r²SCAN gives an O atom (bonded to 2 Ga and 1 Zn; to 1 In, 2 Ga and 1 Zn without the defect; 3.77 Å from the defect) at interstitial H (charge +1; as a hydroxyl; nearest metals Ga at 2.3 Å, In at 2.4 Å, Ga at 2.5 Å, Ga at 2.8 Å and In at 3.0 Å) in amorphous mixed oxide of indium, gallium and zinc in the atomic proportions 2:1:1 (remark: such values missed their lab check; a learned potential made the glass; the sign means little, as η is near 1) a quadrupole coupling C_Q of ¹⁷O of 2.97 MHz and a field-gradient asymmetry η of 0.98.
transition-state theory on RPBE with rev-vdW-DF2's prefactor predicts that a single Pt adatom on clean tetragonal W2N(001) (β-Mo2N structure) (remark: the same calculation in r2SCAN+rVV10 missed its lab check on barriers; the surface is metastable, as it has a lower form) has a rate per path of hopping in the easiest direction (25 °C) of 2.3e-13 s⁻¹, a rate per path of hopping in the easiest direction (100 °C) of 2.5e-08 s⁻¹, a rate per path of hopping in the easiest direction (250 °C) of 0.013 s⁻¹ and a rate per path of hopping in the easiest direction (400 °C) of 20 s⁻¹.
RPBE+D4 gives chlorine at the coincidence interface joining Cu(111) to a graphene bilayer (one solute atom in 0.66 nm², cells matched 12:13 at the surfaces, in-plane twist 16.1°, graphene strains -1.5% and -1.5%) (remark: the same calculation in r2SCAN missed its lab check; an idealized interface, with no sites tried inside the graphene) a Rice-Wang change in the work of separation per solute atom (negative if embrittling) (solute on the graphene fracture surface) of 0.97 eV.
DD-PBE0 on r2SCAN geometries gives an extra Ga atom in amorphous SiO2 of ordinary density, built by bond switching (Fermi level at mid-gap) (remark: not checked against measurements; the glass is a bond-switching model) a most stable charge state of 1 e.
GGA-PBEsol predicts that the band of the antisymmetric C-H stretch of CH3 bonded to C (6 modes per cell) at the reacting site after the step N-H* + Hf(NEtMe)4 → N-Hf(NEtMe)3* + HNEtMe on AlN(10-10) fully covered with Al–NH2 and N–H groups (one adsorbate per top-layer Al or N) (supercell cross-section 0.9 nm²) (remark: the product may have lower forms) has a mean length of the stretching bonds of 1.104 Å.
r²SCAN predicts that Al0.75Sc0.25N:Ga (16.7 cat%), layered hexagonal structure with the layers fixed flat (Al28Sc12Ga8N48 SQS supercell, one configuration, coherent with wurtzite (0001) at +3% biaxial strain) (remark: not checked against measurements) has a lattice constant a of 3.328 Å and a lattice constant c of 4.426 Å.
LAK predicts that O vacancy in monoclinic ZrO2(010) stack with TiN(001) electrodes and 5.5 extra O per nm² (9.7 angstrom from the electrode's outer atomic plane at interface no. 2, inside monoclinic ZrO2, bonding partners 4 Zr, 9.2×10¹³ per square centimetre) (remark: one site in one model; not checked against measurements) has a formation energy at the electrode's Fermi level (against O2 molecules) of 6.35 eV, a scavenging energy to move this site's O into the electrode (negative if favourable) (on an inner site of the electrode's N, which is pushed towards the interface or into it) of 5.66 eV, a scavenging energy to move this site's O into the electrode (negative if favourable) (in a vacancy of N that the electrode already has) of 1.62 eV and an energy to move this site's O to the nearer interface (negative if favourable) of 4.40 eV.
HISS predicts that an O dangling bond (backed by one Si) with added H near the interface of SiO2 on Si(001) (model 3) (d_int = 5.4 Å (in a-SiO2, from interface #1)) (remark: one site in one model; shallow levels aren't counted; a lower structure may be missing) has a stable charge across the gap of Si of 0.00 e.
r2SCAN ΔSCF on r2SCAN+rVV10 geometries predicts that a C atom (in a molecule with no bond to the surface; bonded to 3 H and C) of intact adsorbed MeCHO on amorphous SiO2 with 4.1 OH per nm² (coverage 0.69 per nm²) (remark: its lab check passed, but had no case like this; one small patch, and a learned potential made the glass; the surface is metastable, as it has a lower form; at best metastable, as a reacted form is lower) has a core-level C 1s binding energy (from the vacuum level of the adsorbate-free surface, calibrated to one measured line) of 291.32 eV.
TASK on r2SCAN+rVV10 geometries gives 2H-WSe2 (P63/mmc) with P on 1.56% of the Se sites (5.0×10²⁰ cm⁻³) (bulk layered crystal, periodic array of neutral dopants, at the undoped r2SCAN+rVV10 lattice, no spin-orbit coupling) (remark: not checked against measurements) a dopant scattering potential for holes (rms matrix element times cell volume, between states 0.95 Å⁻¹ apart and 0.27 eV from the band edge) of 6 eV Å³.
r2SCAN on r2SCAN+rVV10 geometries predicts that Gd-for-Hf substitution at the (010)-plane 180° ferroelectric domain wall in o-phase (Pca2_1) Hf0.5Zr0.5O2 (tetragonal pattern unchanged across the wall, polar layers unshifted, cations ordered in alternating planes ⊥ c, charge q = -1, defect position (0, 0, 0) in nonpolar parent-cell coordinates, wall area 53 Å²/defect) (remark: not checked against measurements; the wall is held partway through a step, so it depends on the defects' spacing; uncorrected for its images' field, which can attract the wall) has a binding energy to the wall (positive if they attract) of 0.093 eV.
r2SCAN + transition-state theory predicts that an O vacancy in amorphous In-Ga-Zn oxide (In:Ga:Zn = 4:2:3) (168-atom sample no. 2) (remark: a learned potential made the glass; not checked against measurements) has an activation energy of the defect's diffusivity (charge +2, 100 to 400 °C) of 1.04 eV and a log10 of the diffusivity's Arrhenius prefactor in cm²/s (charge +2, 100 to 400 °C) of -1.1.
r2SCAN-D4//PBE0-D3(BJ) gives the gas-phase reaction HfF4 + H2S → HfF3(SH) + HF (remark: not checked against measurements) a reaction enthalpy at 298 K of 91.1 kJ/mol.
r²SCAN predicts that an O atom (bonded to 1 In, 1 Ga and 2 Zn; 3.17 Å from the defect) at an O vacancy (charge +2; the missing O was bonded to 2 In and 1 Zn; nearest metals Zn at 2.0 Å, In at 2.5 Å, In at 2.6 Å, Zn at 2.8 Å and Zn at 3.0 Å) in a-InGaZnO4 model prepared by cooling at 270 K/ps (remark: such values missed their lab check; a learned potential made the glass; includes a lasting rearrangement of the glass; the sign means little, as η is near 1) has a quadrupole coupling C_Q of ¹⁷O of -2.26 MHz and a field-gradient asymmetry η of 0.92.
r2SCAN+rVV10 with HSE06 band edges predicts that Li_{i} in alpha-SnO (under the most favourable growth conditions for the dopant, Δμ_Li = -1.95 eV relative to the elemental phase) (remark: an unsure finite-size correction; a lower state may be missing; not checked against measurements) has a formation energy with Fermi level at valence band top (charge +1) of 1.83 eV and a formation energy with Fermi level in mid gap of 1.96 eV.
PBE0-D3(BJ) on r2SCAN+rVV10 geometries gives the reaction Si-CH3 + HF → Si-F + CH4 of one molecule with one Si-CH3 bond in Si40C44H60 model of a-SiC:H at 42 at% H (one representative bond, d(Si–C) = 1.88 Å, attacked Si bound to 1 H + 3 C, leaving C to 3 H + 1 Si, angles to the bond at C = 109°, 111°, 115°) (remark: the glass is a bond-switching model) a theoretical gap of the cell at Γ (before the molecule comes) of 4.47 eV, a theoretical gap of the cell at Γ (with the molecule beside it, before it reacts) of 4.49 eV, a theoretical gap of the cell at Γ (at the transition state) of 4.13 eV and a theoretical gap of the cell at Γ (in the product) of 4.44 eV.
HSE06 on r2SCAN geometries gives an O atom (neighbours In at 2.09 Å (which has 5 O), In at 2.17 Å (6 O), In at 2.22 Å (5 O); 3.27 Å from the defect) at an O vacancy (charge +1; the missing O was bonded to 3 In; nearest metals In at 2.3 Å, In at 2.4 Å, In at 2.8 Å, In at 3.0 Å and In at 3.2 Å) in amorphous ternary oxide containing indium and zinc in a mole ratio of 5 to 1 (remark: a learned potential made the glass; it may ionize in a larger cell; this form is never the stable one in HSE06) a net s spin on the atom (in its PAW sphere) of 0.006 electrons and a net p spin on the atom (in its PAW sphere) of 0.046 electrons.
rev-vdW-DF2 gives CCCHCCHO on Cu(111) a shortest bond from adsorbate C to surface Cu of 2.00 Å, a shortest bond from adsorbate O to surface Cu of 2.04 Å, a longest C-C bond length within the adsorbate of 1.44 Å, a longest C-H bond length within the adsorbate of 1.11 Å and a C-O bond length within the adsorbate of 1.25 Å.
B2GP-PLYP-D3(BJ)//ωB97X-D3(BJ) gives gaseous AlH(NMe2)2 (name: bis(dimethylamido)hydridoaluminium) (remark: not checked against measurements; the ion is at best metastable) an adiabatic electron affinity of -0.26 eV and an anion vertical detachment energy of 0.72 eV.
PBEsol (partly with r2SCAN force constants) + T-matrix and Boltzmann transport gives Bi_{C} in 4H-SiC in P63mc, No. 186 (4H polytype, C(h) site, q = +1, no phonon-carrier scattering, directionally averaged) (remark: the same calculation in r2SCAN missed its lab check on dopants that give free carriers; the defect's scattering is probably a little low; from a small supercell, whose images affect the defect strongly) a threshold defect concentration (lowering the lattice thermal conductivity at 300 K by 10%) of 1.4e+18 cm⁻³ and a threshold defect concentration (lowering the lattice thermal conductivity at 300 K by 50%) of 2.6e+19 cm⁻³.
GGA-PBEsol predicts that 2-atom Pt nucleus on a Ru(0001) substrate (minimum-energy configuration found, non-reacted with the surface) (remark: the same calculation in r2SCAN+rVV10 missed its lab check) has a binding energy per atom against isolated adatoms (positive if bound) of 0.15 eV, an energy to detach one atom as an isolated adatom of 0.31 eV and an energy per atom relative to the bulk metal of 0.43 eV.
r²SCAN predicts that a Zn atom (bonded to 4 O; 2.55 Å from the defect) at interstitial H (charge +1; as a hydroxyl; nearest metals Zn at 2.5 Å, Zn at 2.5 Å, Zn at 2.5 Å, Zn at 2.6 Å and Zn at 2.7 Å) in amorphous ternary oxide containing indium and zinc in a mole ratio of 1 to 5 (remark: not checked against measurements; a learned potential made the glass; without the cell's charged background, about 0.2 eV higher per unit of positive charge; with the core hole its sign may differ) has an initial-state Zn 1s binding-energy shift (relative to its element's mean in the defect-free film) of 0.30 eV and an initial-state Zn 1s binding-energy shift (relative to the same atom without the defect) of 0.42 eV.
r²SCAN gives the Σ11 (113)[1-10] symmetric tilt grain boundary in bcc Fe (remark: not checked against measurements) a work of cleaving the perfect crystal on the boundary's planes of 5.17 J/m².
r²SCAN predicts that N_{Ga} in wurtzite GaN in P63mc, No. 186 (net magnetization 0 μB (q = 0), 1 μB (q = -1), metastable geometry for q = 0) (remark: such barriers missed their lab check, and real ones can be far lower) has a classical capture barrier from the configuration-coordinate curves (electron capture at charge 0) of 0.00 eV, a Marcus capture barrier (electron capture at charge 0) of 0.00 eV and a Marcus capture barrier (hole capture at charge -1) of 0.54 eV.
DFT-LDA predicts that FE o-phase HfO2 (Pca2_1) containing substitutional Y (12.5% of cations, filling adjacent bc cation planes in turn) and compensating O vacancies (3.12% of O sites) (at zero stress, Hf28Y4O62 supercell without domain walls, tensor axes: 1 long axis, 3 along P (P = 0 in fluorite)) (remark: not checked against measurements) has a piezoelectric constant d33 of -2.7 pm/V, a piezoelectric constant d31 of 1.9 pm/V, a piezoelectric constant d32 of -3.0 pm/V, a piezoelectric constant d15 of 0.7 pm/V, a piezoelectric constant d24 of 11.5 pm/V and a piezoelectric constant d33,f of a clamped film (along c) of -3.07 pm/V.
PBE0-D3(BJ)/SMD//B3LYP-D4 predicts that the aqueous cleavage of the Al-O bond of AlF2(H2O)-OAl(OH)2(H2O) (a cluster model of Al2O3) by H3PO4 (3 further explicit waters, etchant at 1 mol/L, a path on which the metal first binds the new group) (remark: this method missed its lab check; the change with temperature is unreliable; the metal has fewer neighbors than in many solids, so may react far more easily than its film; the metal may hold too few waters; ωB97M-V's barriers on metals are below measured ones; forms with a further bridge, which can be much lower, were left out) has a log10 of the Eyring rate per bond in s⁻¹ (80 °C, 1 mol/L of etchant) of 8.3 and a log10 of the Eyring rate per bond in s⁻¹ (160 °C, 1 mol/L of etchant) of 9.1.
r2SCAN ΔSCF predicts that a Ga atom (with a share of the trapped electrons; neighbours O at 1.89, 1.91 and 1.96 Å; nearest metal Zn at 2.38 Å; 5.68 Å from the defect) at interstitial H (charge -1; as a hydroxyl; nearest metals Zn at 2.4 Å, Ga at 2.5 Å, Zn at 2.5 Å, Zn at 2.5 Å and Ga at 3.0 Å) in amorphous ternary oxide containing gallium and zinc in a mole ratio of 1 to 2 (remark: not checked against measurements; a learned potential made the glass; metals trap two of the electrons, and in HSE06 such forms are almost never as stable as charge +1; without the cell's charged background, about 0.2 eV higher per unit of positive charge) has a core-level Ga 2p binding-energy shift (relative to its element's mean in the defect-free film) of -0.98 eV.
rev-vdW-DF2 predicts that a substitutional Sn impurity at a lattice site 3.1 Å beneath the (100) surface of W has a height of Sn above the clean surface's top atoms of -3.07 Å, a displacement of Sn from the lattice site of 0.01 Å, a distance from Sn to the nearest W of 2.78 Å, a Bader charge of Sn of 0.05 e and a largest displacement of a host atom of 0.09 Å.
r2SCAN+rVV10 predicts that one He atom in CH2-bridged OSG (SiCOH) with CH2 at 25% of the bridging sites (modeled as Si32C16O48H32) (TS geometry, bottleneck site of one supercell, within a ring formed by 7 Si, 1 C and 6 O atoms, centred 2.03 Å from the closest atom of the undistorted network, shortest contact He···O = 2.25 Å) (remark: the glass is a bond-switching model) has a harmonic wavenumber of the guest with the glass held still (highest mode) of 510 cm-1 and a harmonic wavenumber of the guest with the glass held still (2nd highest mode) of 230 cm-1.
rev-vdW-DF2 gives SiH3SiH* on Ni/Si-terminated NiSi(111) (remark: some starts fell apart, so it may be short-lived) a shortest bond from adsorbate Si to surface Si of 2.37 Å, a longest Si-H bond length within the adsorbate of 1.51 Å and a Si-Si bond length within the adsorbate of 2.35 Å.
transition-state theory on optB88-vdW//r2SCAN+rVV10 gives MoOF4 adsorbed on a full inhibitor layer of (dimethylamino)trimethylsilane (bound by SiMe3(NMe2) + H* → SiC3H9* + C2H7N; 2.7 per nm²) on OH-terminated amorphous Al2O3 (7.2 OH nm⁻²) (simulation cell cross-section 1.11 nm²) (remark: not checked against measurements; one patch of a glass that a learned potential made; the slab has a lower form; with estimated vibrations) a Arrhenius activation energy of molecular desorption (400 °C) of 0.67 eV, a log10 of the rate constant of molecular desorption in s⁻¹ (250 °C) of 10.5, a log10 of the rate constant of molecular desorption in s⁻¹ (400 °C) of 12.0 and a log10 of the rate constant of molecular desorption in s⁻¹ (550 °C) of 12.9.
RPBE on rescaled rev-vdW-DF2 geometries predicts that Ge substituting for one Al atom at a depth of 4.2 Å in Al/Ni-terminated NiAl(110) (remark: the same calculation in rev-vdW-DF2 missed its lab check on pure metals) has a substitution energy (Ge taken from solid Ge, Al returned to solid Al) of 1.09 eV.